{"compound": "lead dioxide (PbO2)", "space_group": "Pnma", "system": "aluminum at the lead position, 1 out of 8", "method": "r2SCAN+SOC", "density of states N(E) averaged over approximately EF ± 0.4 eV [states/eV per atom]": 0.596}
{"compound": "Al3Cu2Ni", "space_group": "P4/mmm", "method": "DFT (r2SCAN)", "density of states N(E) averaged over approximately EF ± 0.4 eV [states/eV per atom]": 0.212}
{"compound": "Cu6As2PS7", "space_group": "Pm", "system": "far pair", "method": "DFT (PBEsol)", "density of states N(E) averaged over approximately EF ± 0.4 eV [states/eV per atom]": 0.315, "binding energy Eb of the defect pair (negative for attraction) [eV]": -0.069}
{"compound": "cubic Laves phase lanthanum dialuminide", "space_group": "Fd-3m", "method": "HSE03", "density of states N(E) averaged over approximately EF ± 0.4 eV [states/eV per atom]": 0.504}
{"compound": "CoNdSi3", "space_group": "I4mm", "system": "cerium at the neodymium position, 1 out of 5", "method": "DFT (PBEsol)", "density of states N(E) averaged over approximately EF ± 0.4 eV [states/eV per atom]": 1.344, "spin polarization around the Fermi energy [%]": 58.87, "total spin moment ms of the cell [Bohr magnetons]": 12.83, "largest atomic spin magnetic moment [Bohr magnetons]": 3.096}
{"compound": "Ti4Ga5Sn", "space_group": "P4/m", "method": "HSE12", "density of states N(E) averaged over approximately EF ± 0.4 eV [states/eV per atom]": 0.306}
{"compound": "Fe4InTi", "space_group": "F-43m", "system": "tungsten at the titanium position, 1 out of 4", "method": "BEEF-vdW", "remark": "doubtful", "density of states N(E) averaged over approximately EF ± 0.4 eV [states/eV per atom]": 0.797, "spin polarization around the Fermi energy [%]": -3.33, "total spin moment ms of the cell [Bohr magnetons]": 27.3, "largest atomic spin magnetic moment [Bohr magnetons]": 2.032}
{"compound": "Pt2S5SeTi", "space_group": "P3m1", "system": "indium at the platinum position (site 2 of 2), x_In = 7.14%", "method": "rVV10", "density of states N(E) averaged over approximately EF ± 0.4 eV [states/eV per atom]": 0.258}